Computed values

W₂Mo₂S₂Te₅Se (space group Pm) by PET-OMAD-S+D3(BJ) (machine-learned potential) → G_VRH 42.25 GPa, Young's modulus E in the Hill approximation 104.9 GPa, maximum zone-centre vibrational frequency of the computational cell 397.5 1/cm, enthalpy of mixing ΔH_mix from the Pmn21 end members WMoSSe₃ and WMoSTe₃ -6.440 meV/atom, ν (Hill average) 0.241
HfSSe (space group P3m1) by LDA (remark: doubtful: it includes the strain energy of another functional's geometry) → ΔE_f -1.5 eV per atom
BeIBr (space group Ima2) by PBE+D3(BJ) → cell volume per atom 30 Å³ per atom
ordered Cd₀.₅Zn₀.₅Te (space group P3m1), Sb substituting for Cd (Sb_Cd) (site 3 of 3), 1 out of 12 by GGA-PBEsol → length of lattice vector a 4.430 Å, lattice parameter c 22.16 Å, average distance from the dopant site to its 4 nearest neighbors 2.986 Å, ΔV_atom/V_atom 1.264 %